{"compound": "vitreous SnO₂", "system": "reaction Sn-O + H2O → Sn-OH + H-O of one molecule with one Sn-O bond, in the transition-state structure for one 1.93 Å bond of the attacked SnO5 unit, selected for a low-energy TS, the leaving O bridging 2 Sn at an angle of 128°", "method": "r2SCAN+rVV10", "remark": "a learned potential made the glass; the attacked bond doesn't fully break", "atoms-in-molecules (AIM) charge on the Sn undergoing attack [e]": 2.58, "net atomic charge of the leaving O from Bader analysis [e]": -1.27, "net Bader charge on the reacting molecule's O [e]": -1.34, "transferred-H Bader charge [e]": 0.64}